Simulation summary

r²SCAN+rVV10 predicts that sodium silver oxide (Na3AgO2) (Ibam, no. 72) has a formation energy of -1.18 eV per atom.
DFT-HSE06 predicts that cadmium metaborate (C2/c, no. 15) has a computed E_g^dir of 5.52 eV and a density ρ of 4.34 g cm⁻³.